{"formula": "monoclinic ordered MnClBr₀.₅I₀.₅", "sg": "Cm", "xc": "Hartree-Fock", "largest local spin magnetic moment μ_spin [μB]": 4.792}
{"formula": "monoclinic VSnS₄(001) surface", "sg": "P2₁/c", "case": "t_film = 9.3 Å", "xc": "DFT-r2SCAN", "largest local spin magnetic moment μ_spin [μB]": 2.343}